First-principles data

- [Ge(C$_2$O$_4$)$_3$]2- in aqueous media, octahedral, singlet, ligand bound by 6 carboxyl O; ligand, in any protonation state: oxalate: B3LYP-D4/C-PCM with no outer waters highest harmonic wavenumber 1785 cm-1
- [Ru(C$_6$H$_5$O$_7$)(OH)(H$_2$O)$_2$](aq), octahedral, triplet, ligand bound by 1 alcohol O and 2 carboxyl O, protonated at carboxyl O; ligand, in any protonation state: citrate: B3LYP-D4/C-PCM with no outer waters highest harmonic wavenumber 3798 cm-1
- [In(C$_{10}$H$_{13}$N$_2$O$_8$)(H$_2$O)](aq), capped trigonal prismatic, singlet, ligand bound by 2 amine N and 4 carboxyl O, protonated at carboxyl O; ligand, in any protonation state: ethylenediaminetetraacetate: B3LYP-D4/C-PCM with no outer waters highest harmonic wavenumber 3810 cm-1
- [La(H$_3$SiO$_4$)$_2$(H$_2$O)$_6$]+ in water, square antiprismatic, singlet, ligand bound by 2 O, protonated at O ×6; ligand, in any protonation state: silicate: B3LYP-D4/C-PCM with no outer waters highest harmonic wavenumber 3843 cm-1
- [VF$_2$(OH)$_2$(H$_2$O)$_2$]⁻(aq), distorted octahedral, triplet: B3LYP-D4/C-PCM with no outer waters highest harmonic wavenumber 3834 cm-1
- [Ru(C$_3$H$_4$N$_2$)$_2$(OH)(H$_2$O)$_3$]²⁺(aq), octahedral, doublet, ligand bound by 2 ring N, protonated at ring N ×2; ligand, in any protonation state: pyrazole: B3LYP-D4/C-PCM with no outer waters highest harmonic wavenumber 3800 cm-1
- [WCl$_5$(H$_2$O)](aq), octahedral, S = 1/2: B3LYP-D4/C-PCM with no outer waters highest harmonic wavenumber 3773 cm-1
- [Cu(C$_5$H$_7$O$_2$)$_2$(H$_2$O)$_2$](aq), octahedral, doublet, ligand bound by 4 carbonyl O; ligand, in any protonation state: acetylacetonate: B3LYP-D4/C-PCM with no outer waters highest harmonic wavenumber 3850 cm-1